[r2SCAN molecular dynamics] AlSb (F-43m), recoiling Sb atom, bonded to 4 Al, 144-atom cell at 0 K, kicked along [0.32 -0.48 1], 26° from pointing at a bonded neighbour, on a line that passes 1.2 Å from the Al atom 2.4 Å ahead (remark: not checked against measurements; from the kinematics of one head-on collision with a free atom): minimum xenon ion kinetic energy to reach the recoil threshold for any stable defect = 13.7 eV, E_min of electrons to transfer Ed (any surviving defect) = 508 keV
[r2SCAN molecular dynamics] WSe2, recoiling W atom, 2H polytype, bonded to 6 Se, 150-atom cell at 0 K, at r2SCAN+rVV10's lattice, kicked about 3° off [10-10], 65° from pointing at a bonded neighbour, on a line that passes 1.5 Å from the W atom 2.9 Å ahead (remark: not checked against measurements; from the kinematics of one head-on collision with a free atom): minimum xenon ion kinetic energy to reach the recoil threshold for any stable defect = 29.2 eV, E_min of electrons to transfer Ed (any surviving defect) = 1130 keV
[r2SCAN molecular dynamics] Sb2Te3, recoiling Te atom, tetradymite structure, bonded to 6 Sb, 140-atom cell at 0 K, at r2SCAN+rVV10's lattice, kicked about 3° off [10-10], 36° from pointing at a bonded neighbour, on a line that passes 1.9 Å from the Sb atom 2.6 Å ahead (remark: not checked against measurements; from the kinematics of one head-on collision with a free atom): minimum xenon ion kinetic energy to reach the recoil threshold for any stable defect = 10.4 eV, E_min of electrons to transfer Ed (any surviving defect) = 427 keV